Gd₂O₁₀Th₂U (C2/m) by r2SCAN → volume 14 Å³ per atom
SrFeIr3In2Ge4 (Cm) by r2SCAN → volume 19 Å³ per atom
La4Zn2TaVO12 (P-1) by r2SCAN+U → volume 13 Å³ per atom
Bi3Al3W2Se13 (P312) by HSE06+D3 → volume 24 Å³ per atom
IPd₄RhZn (P4/mmm) by r2SCAN → volume 17 Å³ per atom
PaPo₂ (P3̄m1) by r2SCAN+D4 → volume 41 Å³ per atom
LaLuO₃ (R3̄) by HSE06 → volume 16 Å³ per atom
B₁₂Nb₁₁W (Pm) by r2SCAN → volume 11 Å³ per atom